Calculated properties

According to r2SCAN+rVV10, the monoclinic Co2Ge3O8 (100) surface [C2/m, #12] (14.3 Å thin film) (remark: doubtful: the cells may be in different spin or electronic states, so their differences needn't come from the stated change) has a calculated band-gap energy of 1.0 eV.
According to PBEsol, Mo3Zn2N [P4132] has an incompressibility of 247 GPa.
At the r2SCAN level, a substitutional Cd impurity at the Au site (8-fold site) in tetragonal Zr4NbAu3 [P4/mmm, #123] (substitution level 1/12) shows a N(E) within ~0.4 eV of E_F of 1.074 states/eV per atom.
According to r2SCAN, orthorhombic BaIrAs2 [Cmcm, #63] has a formation energy of -0.8 eV atom⁻¹.